1. ordered WSe1.5S0.5 (space group P-6m2): r2SCAN+rVV10 avg. Bader charge (W) 1.24 e, avg. Bader charge (Se) -0.58 e, avg. Bader charge (S) -0.75 e
2. Rh2HfIn (space group I4/mmm): r2SCAN avg. Bader charge (Rh) -1.07 e, avg. Bader charge (Hf) 1.72 e, avg. Bader charge (In) 0.41 e
3. Tb6Ni2Sn (space group Immm): r2SCAN avg. Bader charge (Tb) 0.95 e, avg. Bader charge (Ni) -1.80 e, avg. Bader charge (Sn) -2.09 e
4. Ni24Pt5 (space group I-43m): r2SCAN avg. Bader charge (Ni) 0.11 e, avg. Bader charge (Pt) -0.54 e